Simulation summary

revPBE predicts that VNbC₂ (space group No. 187) (-1% biaxial strain parallel to (0001)) has a volume per atom of 10.2 Å^3/atom. DFT-PBEsol predicts that FePdNi₂ (space group No. 160) (-3% uniaxial deformation along [0001], cell otherwise fixed) has a total magnetic moment per atom of 1.04 μB/atom.